Computed values

formula	symmetry	case	method	remark	result
MnCoPt4Ni8	P-1	-	DFT-PBEsol	-	mean atomic volume 12.1 A^3/atom
Cs2CaF4	I4/mmm	(001) surface, 14.7 Å film	DFT-HSE06	-	ionization potential (IP) 7.31 eV
Cs$_2$PbF$_2$Cl$_2$	#139	(100) face, 7.3 Å film	r²SCAN+SOC	-	ionization potential (IP) 5.32 eV
Y$_3$GaO	#221	neutral point defect V$_{\mathrm{Y}}$, 40-atom cell	DFT-r2SCAN	-	average DOS within approximately ±0.4 eV of the Fermi level 0.541 states/eV per atom
In$_3$Te$_4$	#166	point defect Sb$_{\mathrm{In}}$ (site 1 of 2), 1 in 12	r²SCAN+rVV10	-	substitution energy E$_{sub}$ 0.90 eV
Ta$_3$Mo$_3$C$_4$	#99	(110) face, 8.8 Å film	SG4	doubtful: it includes the strain energy of another functional's geometry	E$_{surf}$ 2.00 J m-2
Pd5SnSi	P4/mmm	neutral Pd vacancy (12-fold site), 28-atom cell, from the pure elements	r²SCAN+rVV10	-	formation energy 1.32 eV
Cu3Au-type MnNi$_3$	-	point defect Lu$_{\mathrm{Mn}}$, 1 in 8	MS0	-	average DOS within approximately ±0.4 eV of the Fermi level 0.519 states/eV per atom; spin polarization near E$_F$ -11.35 %; total spin magnetic moment of the cell 39.97 Bohr magnetons; largest on-site spin moment 3.624 Bohr magnetons
NiZnAl$_4$	#70	point defect Fe$_{\mathrm{Al}}$, 1 in 16	DFT-HSE06	-	average DOS within approximately ±0.4 eV of the Fermi level 0.280 states/eV per atom; spin polarization near E$_F$ -3.51 %; total spin magnetic moment of the cell 3.245 Bohr magnetons; largest on-site spin moment 3.421 Bohr magnetons
BaSc$_2$S$_3$	#164	(11$\bar{2}$0) face, 5.7 Å film	vdW-DF3-opt2	-	E$_{vac}$ − E$_F$ 2.75 eV
In$_2$Ga$_3$P$_2$Sb$_3$	#8	(010) face, 6.4 Å film	DFT-PBEsol	-	electron affinity χ 4.72 eV
ordered RhAs$_{0.5}$Sb$_{0.5}$	#14	-	DFT-r2SCAN	-	shortest interatomic contact 2.429 Å
TaNi$_4$Al$_5$	#123	(110) face, 4.0 Å film	DFT-HSE06	-	calculated E$_g$ 0.00 eV
Ti$_2$Ga	#63	(001) face, 11.3 Å film	DFT-PBEsol	-	E$_{surf}$ 2.02 J m-2
Hf$_2$TaGe$_2$	#127	(100) face, 10.3 Å film	optB86b-vdW	-	average DOS within approximately ±0.2 eV of the Fermi level 0.727 states/eV per atom
SrAuSbSe$_3$	#11	(010) face, 4.0 Å film	rMS-RPBEl	doubtful	average DOS within approximately ±0.2 eV of the Fermi level 0.195 states/eV per atom